TM run on Be3CdSeTe3 (space group R3m) finished: me* = 0.37 m0
vdW-DF2 run on Fr3CsCuBr3 (space group Amm2, No. 38) finished: me* = 0.57 m0
LDA run on GaAl2N3 (space group I-4m2, No. 119), biaxial ε∥ = -3%, (001) plane finished: me* = 0.38 m0
r2SCAN run on HgTlAs3O6 (space group R3) finished: me* = 0.93 m0
HSE06 run on CdZn4Se4Te (space group R3m, No. 160) finished: me* = 0.12 m0
r2SCAN+D3(BJ)-ATM run on Na2TeO4 (space group I-42m, No. 121) finished: me* = 0.64 m0
rVV10 run on Al4Si4TeS3 (space group Pm, No. 6) (remark: doubtful) finished: me* = 0.46 m0
HSE06 run on In5GaP4As2 (space group P3m1, No. 156) finished: me* = 0.08 m0
r2SCAN run on AgAu2TlTiS4 (space group P-42m) (remark: doubtful) finished: me* = 0.41 m0
LDA run on TlCdBiCl6 (space group P312, No. 149) finished: me* = 0.96 m0
r2SCAN+D3(BJ) run on Sc2SSe2 (space group R-3m, No. 166) finished: me* = 0.58 m0
HSE06 run on Mo3Ge2Si4 (space group C222, No. 21) finished: me* = 0.42 m0